[r2SCAN+rVV10] the 180° domain wall on (010) in polar orthorhombic (Pca21) HfO2, with the tetragonal pattern kept and the polar layers shifted by half a cell, strained across the polar axis by 0% along a and +3% along b: mean bond length of Hf (inside a domain) = 2.157 Å, mean bond length of Hf (at the wall) = 2.191 Å, mean bond length of Hf (at the moving wall's transition state) = 2.136 Å